LaNiGe2 (R-3m) by DFT (r2SCAN) => a-axis lattice constant 4.049 Å, cell parameter along the c axis 16.48 Å, ρ_calc 7.299 g cm⁻³, average nearest-neighbor distance ⟨d_NN⟩ 2.610 Å
Pb₂TlKBr₆ (R3) by SOGGA (remark: without LO-TO splitting) => highest phonon wavenumber at q = 0 (without LO–TO splitting) 148 cm⁻¹
Al₂Ru₃Ta (Cmmm) by DFT (r2SCAN) => ρ_calc 10.55 g cm⁻³, average nearest-neighbor distance ⟨d_NN⟩ 2.615 Å, a-axis lattice constant 4.309 Å, b 12.77 Å, cell parameter along the c axis 3.079 Å, mean Ta-site bond distance (CN = 8) 2.648 Å
FeB (P-6m2), biaxial ε_∥ = +0.75%, (11-20) plane by DFT (LDA) => min. optical phonon freq. at Γ (imag. as negative) 582.5 cm⁻¹
Ag₂PtNiO₄ (P2/m), under uniaxial strain of +1.5% in the [010] direction by DFT (PBEsol) => V/N 12.7 Å³/atom
GaAlIn₂P₃As (Cm), +1% biaxial strain parallel to (010), zero out-of-plane strain by DFT (PBEsol) => calculated lowest direct bandgap 0.789 eV
CoGe₂ (Cmce), +1.8% shear, axes [001] and [100] by hybrid DFT (HSE06) => calculated band gap 0.00 eV; vs experiment: unstrained CoGe2 (phase not stated): band gap = 0 eV (metallic, no gap)
Zn₃Ta (P4/mmm) by vdW-DF3-opt2 => V/N 14.7 Å³/atom